Calculated properties

With r²SCAN, we obtain for rhombohedral silver titanium sulfide Ag3Ti4S8 [R3m, No. 160] a net spin moment of 0.00 μ_B/atom. Calculations on a H interstitial (H_i) in trigonal indium borate [P-31c, No. 163] with r²SCAN, against HSE06's band edges yield a donor depth below Ec of 0.63 eV, an acceptor energy level EA measured from the top of the valence band of 3.93 eV, a deepest defect level measured from the nearest band edge of 0.63 eV and a defect formation energy of the +1 hydrogen interstitial at the valence band edge with respect to gaseous H2 of -1.63 eV. Calculations on triclinic vanadium tungsten rhenium oxide VW2ReO12 [P-1, No. 2] with r²SCAN yield a formation energy from the elements of -2.15 eV/atom. Calculations on a cubic protactinium phosphide Pa3P4(211) slab [I-43d, No. 220] (same orientation, cut at a different position) with r²SCAN yield a specific surface energy of 1.41 J/m^2. Calculations on cubic Gd3Sb5O12 [I-43m, No. 217] with HSE06 yield a calculated smallest direct gap of 4.26 eV. Calculations on a tetragonal intermetallic KYPt2(001) slab [P4/mmm, No. 123] with r²SCAN yield a specific surface energy of 0.46 J/m^2. With PBEsol, we obtain for orthorhombic hafnium aluminum germanide Hf2AlGe [Amm2, No. 38] a formation energy from the elements of -0.61 eV/atom. With HSE06, we obtain for rhombohedral B7AsP6 [R3m, No. 160] a calculated smallest direct gap of 3.38 eV and a calculated energy gap including spin-orbit interaction of 1.30 eV. Calculations on bismuth iron garnet (Bi3Fe5O12) with HSE06 yield a calculated smallest direct gap of 3.18 eV. With RPBE, we obtain for a cubic intermetallic Cu2TiAl(110) slab [Fm-3m, No. 225] (slab: large) an adsorption energy of atomic hydrogen at the GGA-RPBE level of -0.51 eV. With r²SCAN, we obtain for Tc3Pt [P63/mmc] (slab: large) (remark: −0.76 eV on another face) a r²SCAN adsorption energy of N of -1.57 eV. With r²SCAN+U, we obtain for orthorhombic silver vanadium oxide AgV2O6 [Pbcn, No. 60] an atomic volume of 10.9 Å3/atom.